Simulation summary

With HSE06 on r2SCAN geometries, we obtain for an O atom (bonded to 3 In and 1 Ga; to 2 In and 1 Ga without the defect; 3.28 Å from the defect) at interstitial H (charge -1; as a hydroxyl; nearest metals Ga at 2.4 Å, In at 2.5 Å, In at 2.7 Å, In at 2.9 Å and In at 3.1 Å) in InGaZnO₄ with an amorphous structure (remark: such values missed their lab check; a learned potential made the glass; metals trap two of the electrons, and in HSE06 such forms are almost never as stable as charge +1; includes a lasting rearrangement of the glass) a quadrupole coupling C_Q of ¹⁷O of -2.44 MHz.